Calculated properties

trigonal Te (space group P3121), H on Te's site by HSE → H–Te nearest-neighbour bond length for charge +1 1.69 angstrom, distance of the H atom from the lattice site, charge +1 1.26 angstrom, H–Te nearest-neighbour bond length for charge -1 1.68 angstrom, distance of the H atom from the lattice site, charge -1 1.22 angstrom